When Ni3Sn-type UPt₃ (0001) (d_slab = 7.4 Å) is calculated with GGA-PBEsol, the magnetization M is 0.4 μ_B/atom.